Within VASP (PBEsol), Ge, doped with 10^20.7 cm⁻³ Ga, grown at 500 °C (remark: in holes, at the solubility limit) is found to have a log10 of the doping limit in cm⁻³ of 20.68.

hexagonal 4H-SiC with B at a doping level of 10^20.15 cm⁻³ (growth conditions: 1600 °C, anion share 1) was studied in VASP (PBEsol with hybrid band edges) (remark: in holes, at the solubility limit), where its log10 of the doping limit in cm⁻³ equals 16.23.

SnSe containing 10^19.45 Na atoms/cm³, grown at 550 °C and anion richness 1 (0 = anion-poor, 1 = anion-rich) was studied in our DFT code (r2SCAN) (remark: in holes, at the solubility limit), where its log10 of the doping limit in cm⁻³ equals 20.47.

Within our DFT code (r2SCAN), diamond (C) containing 10^17.5 B atoms/cm³, synthesized in 10^−1 bar of hydrogen at 1700 °C and subsequently heat-treated at 600 °C (remark: hydrogen from H2 or its compound with the anion, whichever gives it the lower chemical potential; in holes, at the solubility limit) is found to have a log10 of the doping limit in cm⁻³ of 20.28.